First-principles data

When SrCrF4 [I4/mcm] (no spin) is calculated with LAK (remark: doubtful: it includes the strain energy of another functional's geometry), the energy difference ΔE relative to the ferromagnetically initialised solution is 4657 meV per Cr atom.
We ran WC on tetragonal Sr2Cr3As2O2 [I4/mmm, No. 139] (spin-paired calculation) (remark: doubtful: it includes the strain energy of another functional's geometry) and found that its energy difference ΔE relative to the ferromagnetically initialised solution is 360.4 meV per Cr atom.
We ran DFT-LDA on orthorhombic Hf2Zr2CrN5 [Immm, No. 71] (spin-paired calculation) (remark: doubtful: it includes the strain energy of another functional's geometry) and found that its energy difference ΔE relative to the ferromagnetically initialised solution is 293.5 meV per Cr atom.
When trigonal Cr2BiTe6 [P-31m, No. 162] (spin-paired calculation) is calculated with r²SCAN (remark: doubtful: it includes the strain energy of another functional's geometry), the energy difference ΔE relative to the ferromagnetically initialised solution is 1636 meV per Cr atom.
When tetragonal CrZr2NbN4 [I-4m2, No. 119] (spin-paired calculation) is calculated with OFR2 (remark: doubtful: it includes the strain energy of another functional's geometry), the energy difference ΔE relative to the ferromagnetically initialised solution is 751.6 meV per Cr atom.
When tetragonal RaCrS2 [P4/nmm, No. 129] (opposite spins on successive (110) layers) is calculated with DFT-LDA (remark: doubtful: it includes the strain energy of another functional's geometry), the energy difference ΔE relative to the ferromagnetically initialised solution is 114.5 meV per Cr atom.
We ran rSCAN on Sr2CrNbO6 [Fm-3m] (no spin) (remark: doubtful: it includes the strain energy of another functional's geometry) and found that its energy difference ΔE relative to the ferromagnetically initialised solution is 1998 meV per Cr atom.
We ran r2SCAN-L on cubic CrZn3Se4 [P-43m, No. 215] (opposite spins on successive (001) layers) (remark: doubtful: it includes the strain energy of another functional's geometry) and found that its energy difference ΔE relative to the ferromagnetically initialised solution is 50.71 meV per Cr atom.
When tetragonal CrGaBr2F [P4/mmm, No. 123] (opposite spins on successive (100) layers) is calculated with HSE (remark: doubtful: it includes the strain energy of another functional's geometry), the energy difference ΔE relative to the ferromagnetically initialised solution is -16.64 meV per Cr atom.
When CrPt6Au [P4/mmm] (spins alternating (110) planes) is calculated with GGA-PBEsol (remark: doubtful), the energy difference ΔE relative to the ferromagnetically initialised solution is 4.85 meV per Cr atom.
We ran PBEsol+SOC on cubic BaSrCrNbO6 [F-43m, No. 216] (opposite spins on successive (001) layers) (remark: doubtful: it includes the strain energy of another functional's geometry) and found that its energy difference ΔE relative to the ferromagnetically initialised solution is -77.03 meV per Cr atom.
When orthorhombic Cr2Pd3Pt3 [Fmmm, No. 69] (opposite spins on successive (001) layers) is calculated with r²SCAN (remark: doubtful: it includes the strain energy of another functional's geometry), the energy difference ΔE relative to the ferromagnetically initialised solution is 50.85 meV per Cr atom.
We ran HSE on tetragonal Sb2CrO2S3 [I4/mmm, No. 139] (opposite spins on successive (001) layers) (remark: doubtful: it includes the strain energy of another functional's geometry) and found that its energy difference ΔE relative to the ferromagnetically initialised solution is 8.55 meV per Cr atom.
We ran AM05 on tetragonal La3Cr2N6 [I4/mmm, No. 139] (opposite spins on successive (110) layers) (remark: doubtful: it includes the strain energy of another functional's geometry) and found that its energy difference ΔE relative to the ferromagnetically initialised solution is -10.36 meV per Cr atom.
When YLuCr2O8 [I-4m2] (no spin) is calculated with OFR2 (remark: doubtful: it includes the strain energy of another functional's geometry), the energy difference ΔE relative to the ferromagnetically initialised solution is 255.1 meV per Cr atom.
When orthorhombic Hf3Cr2In3 [Immm, No. 71] (opposite spins on successive (001) layers) is calculated with HSE (remark: doubtful: it includes the strain energy of another functional's geometry), the energy difference ΔE relative to the ferromagnetically initialised solution is 70.07 meV per Cr atom.